tetragonal ScZn2Ga2 (I4/mmm), Tl substituting for Ga (TlGa), 1 in every 10 substituted | GAM (remark: doubtful: it includes the strain energy of another functional's geometry) | energy of substitution: 1.88 eV
monoclinic Zr4Ta2C5 (C2/m), Ge substituting for C (GeC) (site 2 of 3), 1 in every 15 substituted | DFT (PBEsol) | energy of substitution: 2.87 eV
omega-Ti, substitutional Si (SiTi) (11-fold site), 1 in every 36 substituted | r2SCAN meta-GGA | energy of substitution: -1.12 eV
AuCu4Sn3 (Pmm2), Zn substituting for Au, 1 in 4 | SOGGA (remark: doubtful: it includes the strain energy of another functional's geometry) | energy of substitution: -0.06 eV